First-principles data

[r²SCAN+rVV10] Rh(111) with no preadsorbed species, band of the C-H stretch of CH3 bonded to N (the lower in wavenumber of 2 such; 2 modes per cell) at the reacting site before the step NMe2* + H* → HNMe2 (earlier: HNMe2 dissociates at a bond to H), 1.0 nm² supercell (remark: not checked against measurements): surface-normal component of the infrared intensity per cell = 4.4 km/mol
[r²SCAN + harmonic transition-state theory] Ta4N3 (I4/mmm, No. 139), migration of the F interstitial, via F–N kick-out, lowest-diffusivity direction, almost isotropic (remark: not checked against measurements): base-10 logarithm of the diffusivity D (m²/s) at 100 °C = -40.5, base-10 logarithm of the diffusivity D (m²/s) at 400 °C = -25.5, base-10 logarithm of the diffusivity D (m²/s) at 800 °C = -18.6, apparent activation energy of the diffusion coefficient at 400 °C = 2.49 eV, log₁₀[D₀/(m² s⁻¹)] at 400 °C = -6.9
[LAK on r²SCAN geometries] amorphous In-Zn oxide (In:Zn = 1:3), O atom (bonded to 2 In and 2 Zn; 3.86 Å from the defect) at interstitial H (charge -1; as a hydroxyl; nearest metals Zn at 2.3 Å, Zn at 2.4 Å, Zn at 2.4 Å, In at 2.7 Å and Zn at 2.8 Å) (remark: such values missed their lab check; a learned potential made the glass; it may ionize in a larger cell; metals trap two of the electrons, and in HSE06 such forms are almost never as stable as charge +1; includes a lasting rearrangement of the glass): C_Q (e²qQ/h) of ¹⁷O = 2.74 MHz
[DD-PBE0 on HSE06 geometries] alpha-quartz GeO2 (P3121), F on O's site next to Si on Ge's site, charge 0, spin 1/2, about C1 symmetry, nucleus: F with 1 Si at 1.60 Å, part of the defect, 2.54 Å from the atom with the most spin (remark: this charge is never the stable one): isotropic part of the fluorine-19 hyperfine coupling = 666 MHz, anisotropic ¹⁹F hyperfine constant b (A∥ = a + 2b) = 88.0 MHz, N↑ − N↓ in the atom's Voronoi cell = 0.094 electrons
[ωB97M-V//r²SCAN+rVV10] β-ZrF4(-111), reaction Zr(NMe2)3* + F* + HNMe2(g) → Zr(NMe2)4* + HF(g) at a top Zr atom (originally bonded to 6 F), 1.80 nm² cell (remark: not checked against measurements; a state may be metastable): energy of reaction for ligand uptake = 1.30 eV
[r2SCAN meta-GGA] polar orthorhombic Hf0.5Zr0.5O2 (No. 29) with 3.12% of the anions replaced by N and 1.56% of the O sites vacant to balance charge, polar-phase (001) in-plane lattice, ε∥ = -2%, this phase in its lowest-energy epitaxial orientation, single quasirandom Hf16Zr16O61N2 supercell (remark: not checked against measurements): total energy difference with respect to the Pca2_1 ferroelectric film = -25.6 meV per formula unit
[r2SCAN meta-GGA] cubic diamond (C), native C interstitial adjacent to a substitutional Al impurity (C_i–Al_C), q = -2, point group Cs (remark: the defect has a further local mode, which wasn't calculated): length of the defect's shortest C-C bond = 1.322 Å, net μ_spin = 1 Bohr magnetons
[optB88-vdW//rev-vdW-DF2] step SiH2I2* → SiHI2* + H* on I-precovered CsCl-type RuSi(110) (Ru/Si termination, 5.1 I nm⁻²), 0.97 nm² surface supercell (remark: the same calculation in rev-vdW-DF2 missed its lab check on clean surfaces' barriers; the layer rearranges into a higher form than its reference, and a lower one may exist): reverse barrier referenced to the products adsorbed separately = 0.63 eV
[HSE06-D3//r²SCAN+rVV10] GaEt3 adsorbed on amorphous Al2O3 with 7.2 F per nm², coverage 0.90 per nm², intact (remark: not checked against measurements; one small patch, and a learned potential made the glass; the surface is metastable, as it has a lower form; a bond of the surface opens): adsorption energy, negative when adsorption is favourable = -1.14 eV
[LAK on r²SCAN geometries] a-InGaZnO (In:Ga:Zn = 2:3:1), In atom (bonded to 6 O; 3.51 Å from the defect) at an O vacancy holding two H (charge 0; as two H on metals; the missing O was bonded to 1 In, 2 Ga and 1 Zn; nearest metals Ga at 2.0 Å, Ga at 2.2 Å, In at 2.3 Å, Zn at 2.8 Å and Ga at 3.4 Å) (remark: such values missed their lab check, which had only other elements; a learned potential made the glass): ¹¹⁵In C_Q = -268 MHz
[CCSD(T)//ωB97X-D3(BJ)] homogeneous gas-phase protolytic reaction between Ta(CH3)3Cl2 and CH3CH2OH producing Ta(CH3CH2O)(CH3)3Cl and HCl (remark: the same calculation in ωB97M-V missed its lab check on transition metals' reaction enthalpies): enthalpy change of the reaction at 298 K = -24.3 kJ mol⁻¹
[PBE0-D3(BJ) on r²SCAN+rVV10 geometries] a-SiCN:H (21 at.% H, Si46N32C26H28), reaction Si-H + HBr → Si-Br + H2 of one molecule with one Si-H bond, lowest located in a site search for this bond type (remark: the same calculation in r2SCAN+rVV10 missed its lab check on reaction energies; the glass is a bond-switching model; this glass's gap and easiest reactions may be those of defects): energy change on reaction (starting from the free gas and the empty glass, by-product lost to the gas phase, negative if energetically favoured) = -1.25 eV
[HSE06 hybrid DFT] V_O in a-In-Ga-O (In:Ga = 1:1), site average (remark: a learned potential made the glass; not checked against measurements; the RPA puts such levels lower in energy; some of its traps are shallow in r2SCAN, and may ionise in a larger cell): transition level ε(2+/0) measured down from the CBM = -0.30 eV
[r²SCAN on r²SCAN+rVV10 geometries] β-Si3N4(0001) with 6.0 OH and 6.0 NH per nm², Zn atom (in C2H5Zn; bonded to C, and to O of the surface) of the adsorbed product of the step O-H* + ZnEt2 → O-ZnEt* + C2H6, coverage 0.67 per nm² (remark: the surface is metastable, as it has a lower form; the product may have lower forms): initial-state Bader charge of Zn (no core hole) = 0.94 e, Zn Bader charge (core-hole state, incl. hole charge) = 1.50 e, Bader electron gain ΔN of the adsorbate in response to core ionization (overestimates the transferred charge) = 0.20
[HSE06 hybrid DFT] monoclinic HfO2 (P21/c), Lu on Hf's site next to W on Hf's site, in its lowest form at each charge (remark: not checked against measurements): lowest diagonal component of the elastic dipole tensor in its principal axes, for charge state +1 and a Fermi level at the valence band edge (positive if it swells the crystal) = -2.8 eV, P2 (principal elastic dipole components ordered P1 ≤ P2 ≤ P3, positive = expansive), q = +1, EF = E_VBM = -0.6 eV, P_max(q = +1, EF = E_VBM), largest eigenvalue of the elastic dipole tensor (positive = expansion) = 2.2 eV
[r²SCAN ΔSCF on r²SCAN+rVV10 geometries] bare (110)-oriented molybdenum surface, C atom (bonded to H and 2 C, and to 2 Mo of the surface) of intact adsorbed NiCp2, surface coverage 0.89 nm⁻² (remark: its lab check passed, but had no case like this; partly dissociated, with a bond stretched by over 18%; at best metastable, as a reacted form is lower): C 1s core-level binding energy relative to EF (calibrated against one experimental peak) = 284.09 eV
[r2SCAN meta-GGA] polar orthorhombic (Pca21) ZrO2 with Zn on 6.25% of the cation sites and W on 6.25% of the cation sites, stress-free, one quasi-random Zr28Zn2W2O64 cell, uniform polarization reversal with oxygen crossing the cation planes, through Pbcm (remark: the same calculation in r2SCAN+rVV10 missed its lab check; real films switch at far lower fields): intrinsic coercive field for forward switching, from the steepest slope of the energy path = 13.6 MV/cm, intrinsic coercive field from the maximum slope of the switching path, backward = 12.7 MV/cm
[rev-vdW-DF2] a bilayer of α-In2Se3-type In2S3 (fourfold side up) on α-In2Se3-type In2S3 (fourfold side down) sliding from AbBcA BaCcB to AbBcA CbAaC stacking, at +4% biaxial strain, sites lettered from the bottom, anions in capitals (remark: not checked against measurements): strained lattice constant a (fixed at the isolated layer's value at this strain) = 4.046 Å, electrostatic potential step change (top − bottom, in vacuum) = 16.6 mV, half the magnitude of the change in 2D out-of-plane polarization on switching = 0.074 pC/m, peak interlayer shear stress τ_max = 465 MPa, monolayer 2D elastic constant C11 = 58.8 N/m, monolayer 2D elastic constant C12 = 21.2 N/m
[HSE06 on r²SCAN geometries] In-Zn-O in the amorphous phase (In:Zn at. ratio 2:1), O atom (bonded to 3 In; 3.09 Å from the defect) at an O vacancy holding one H (charge -1; as H on metal; the missing O was bonded to 3 In; nearest metals In at 1.8 Å, In at 2.0 Å, In at 3.0 Å, In at 3.5 Å and Zn at 3.5 Å) (remark: such values missed their lab check; a learned potential made the glass; it may ionize in a larger cell; metals trap two of the electrons, and in HSE06 such forms are almost never as stable as charge +1; includes a lasting rearrangement of the glass): C_Q (e²qQ/h) of ¹⁷O = 6.02 MHz
[r²SCAN+rVV10] hydroxylated wurtzite ZnO(0001) surface with 5.6 OH per nm² in bridge sites, surface Zn atom (bonded to 3 O, and to O of the adsorbate; 1.3 Å below the adsorbate-free surface's top heavy atom) beside the adsorbed product of the step O-ZnEt* + OH → O-Zn(OH)* + Et (earlier: ZnEt2 binds at O-H and loses Et as C2H6), surface coverage 0.92 nm⁻² (remark: the slab has an unscreened polarization field; the product may have lower forms): smallest bond length d(Zn–O) = 1.96 Å, longest Zn–O bond = 1.99 Å, Zn–O bond length to the adsorbate = 2.02 Å
[rev-vdW-DF2 with spin-orbit coupling] a bilayer of H-MoSTe (Te-Mo-S from the bottom) on MoSe2 in AbA BcB stacking, sites lettered from the bottom, anions in capitals, strained to a common lattice (remark: not checked against measurements): VBM relative to the vacuum level above (at 0.06 of the way from Γ to K) = -6.155 eV, fraction of the VBM state localized on layer 1 from the bottom = 2 %, fraction of the VBM state localized on layer 2 from the bottom = 98 %, conduction band minimum at K relative to the top vacuum level = -5.468 eV, projected weight of the lowest-energy conduction band state on layer 1 from the bottom = 100 %, projected weight of the lowest-energy conduction band state on layer 2 from the bottom = 0.00 %
[ωB97M-V//r²SCAN+rVV10] SiMe3Cl adsorbed on AlN(10-10), with one OH on each top Al and one H on each top N, coverage 1.08 per nm², intact (remark: not checked against measurements; the surface is metastable, as it has a lower form): adsorption energy, negative when adsorption is favourable = -0.51 eV
[r²SCAN+rVV10] RuAl(110)/w-AlN(0001)/RuAl(110) heterostructure under short-circuit boundary conditions, 8 cation planes thick, CsCl-type RuAl strained to fit the film, abrupt single-domain model, polarized from bottom to top, with one N moved from the film's outermost layer into the electrode at the bottom interface, one per 83 Å², neutral cell, planes counted from the interface that the polarization points away from (remark: not checked against measurements; the electrode is strained by up to 6.2%): mean net Bader charge on the cations of cation layer 1 = 2.33 e, mean net Bader charge on the cations of cation layer 2 = 2.40 e, mean net Bader charge on the cations of cation layer 3 = 2.40 e, mean net Bader charge on the cations of cation layer 4 = 2.40 e, mean net Bader charge on the cations of cation layer 5 = 2.40 e, mean net Bader charge on the cations of cation layer 6 = 2.40 e
[HSE06 + one-dimensional multiphonon theory] cubic Y2O3, F atom occupying an O lattice site (FO), N↑ − N↓ equivalent to 1 μB at q = 0 and 0 μB at q = -1, higher-lying local minimum at q = -1 (remark: a lower electronic state was found; such values missed their lab check badly, and real capture can be far faster): direct multiphonon-emission cross section for conduction-band electron capture at 300 K, q = 0 = 5.7e-16 cm², direct multiphonon-emission cross section for conduction-band electron capture at 150 K, q = 0 = 6.7e-17 cm², direct multiphonon-emission cross section for conduction-band electron capture at 450 K, q = 0 = 1.6e-15 cm², electron trapping coefficient at 300 K via direct multiphonon emission, trap charge state 0 prior to capture = 9.2e-09 cm³/s, local Arrhenius activation energy of the electron-capture cross-section σn at about 300 K, trap charge 0 before capture = 0.08 eV